Calculated properties

According to hybrid DFT (HSE06), N on P's site next to a vacancy of Ga in zinc-blende GaP (space group F-43m) (charge -2, spin 1/2, about C1 symmetry, nucleus: P with 4 Ga at 2.36 to 2.38 Å, 3.94 Å from the atom with the most spin) (remark: the isotropic part lacks core polarization) has an eigenvalue of A(³¹P) closest to zero of 10.2 MHz, a ³¹P A-tensor principal component of second-largest magnitude of 10.5 MHz and a ³¹P A-tensor principal component of greatest magnitude of 42.8 MHz. According to hybrid DFT (HSE06), a pair made of fluorine replacing carbon and phosphorus replacing carbon in 4H-carborundum (space group P6_3mc) (4H polytype, charge +1, spin 1/2, on the quasi-cubic site of C and the quasi-cubic site of C, about C1 symmetry, nucleus: P with 4 Si at 2.16 to 2.24 Å, part of the defect, 3.54 Å from the atom with the most spin) (remark: the isotropic part lacks core polarization) has an eigenvalue of A(³¹P) closest to zero of 47.3 MHz, a ³¹P A-tensor principal component of second-largest magnitude of 47.8 MHz and a ³¹P A-tensor principal component of greatest magnitude of 66.5 MHz.